When Sc2IrPdGa4 (space group Amm2) is calculated with DFT (r2SCAN), the E_f is -0.80 eV atom⁻¹.
We ran r2SCAN+rVV10 on ordered W0.75Mo0.25Se2 (space group No. 187) and found that its Mo-site V_zz is -7.09 ×10²¹ V/m², its asymmetry parameter of the electric field gradient at Mo is 0.00, its modulus of the molybdenum nuclear quadrupole coupling e²Qq/h is 3.77 MHz and its Mo NQR frequency ν_NQR (highest line) is 1.13 MHz.
When Mn2IBrCl2 (space group No. 160) is calculated with r2SCAN+U+rVV10, the shortest Mn–Cl bond length is 2.59 Å, the shortest Mn–Br bond length is 2.70 Å and the shortest Mn–I bond length is 2.86 Å.
When Ni4Rh2Zn (space group No. 12) is calculated with DFT (r2SCAN), the nickel 3d density of states at the Fermi energy per eV per nickel atom is 0.84, the rhodium 4d density of states at the Fermi energy per eV per rhodium atom is 0.81 and the zinc 3d density of states at the Fermi energy per eV per zinc atom is 0.021.